First-principles data

Within DFT-r2SCAN, potassium indium chloride (KInCl$_3$) [R3, no. 146] is found to have a cell parameter a of 7.572 Å, a c of 19.15 Å, a density of 2.727 g/cc, an avg. NN distance r$_{NN}$ of 2.708 Å and an average bond length from K to its 6 closest atoms of 3.203 Å.

intermetallic AgSn$_2$ [Fm$\bar{3}$m, no. 225] (under biaxial strain of -1.6% in the (111) plane) was studied in vdW-DF, where its cell volume per atom equals 29.2 Å³/atom.

Au3Cu [Pm-3m] was studied in DFT (LDA) (remark: doubtful), where its DOS near E$_F$ (about ±0.2 eV) equals 0.331 states/eV per atom.

Within DFT-HSE06, lanthanum zirconium oxide (La$_2$Zr$_2$O$_7$) [C2/m, no. 12] is found to have a theoretical E$_{gap}$ of 5.64 eV.

Within DFT-r2SCAN, CsRbSrCaAs2 [Pmm2] is found to have a density of 3.574 g/cc, an avg. NN distance r$_{NN}$ of 3.227 Å, an avg. NN distance (Rb) of 3.569 Å and an avg. NN distance (Cs) of 3.591 Å.

Within DFT-PBEsol, Cu$_6$As$_2$O$_6$SeS [R3, no. 146] is found to have a cell volume per atom of 17.4 Å³/atom.

Within PET-MAD-S 1.6 (machine-learned potential), Hf$_2$BC [Amm2, no. 38] is found to have an arithmetic mean of the Voigt and Reuss shear moduli of 146.9 GPa, a Young's modulus E in the Hill approximation of 356.3 GPa, a Poisson's ratio ν$_H$ in the Hill approximation of 0.213, a speed of sound (longitudinal, polycrystalline) of 5.529 km/s, a v$_t$ (polycrystal) of 3.340 km/s and a θ$_D$ from elastic constants of 480.5 K.

lithium zirconium ruthenium phosphide (LiZrRuP) [F$\bar{4}$3m, no. 216] was studied in PET-OMAD-S (machine-learned potential), where its speed of sound (longitudinal, polycrystalline) equals 5.737 km/s, its v$_t$ (polycrystal) equals 2.776 km/s and its θ$_D$ from elastic constants equals 386.6 K.

Within SOGGA, Li$_6$PO$_5$I [F$\bar{4}$3m, no. 216] is found to have an arithmetic mean of the Voigt and Reuss shear moduli of 36.77 GPa, a Young's modulus E in the Hill approximation of 92.04 GPa, an elastic stiffness c11 of 106.5 GPa, an elastic stiffness c12 of 39.37 GPa and an elastic stiffness c44 of 39.06 GPa.

Within DFT (LDA), GeSi$_3$ [Cmme, no. 67] (remark: doubtful: it includes the strain energy of another functional's geometry) is found to have a formation energy per atom of 0.12 eV per atom.

Within DFT-HSE06, magnesium mercury telluride (Mg$_3$HgTe$_4$) [P$\bar{4}$3m, no. 215] (under uniaxial strain of -1.5% in the [001] direction) is found to have a theoretical E$_{gap}$ of 1.92 eV.

Within evGW0@r2SCAN, scandium gold germanide (ScAuGe) [F$\bar{4}$3m, no. 216] (under uniaxial strain of +1.6% in the [111] direction) is found to have a theoretical direct band gap of 0.871 eV.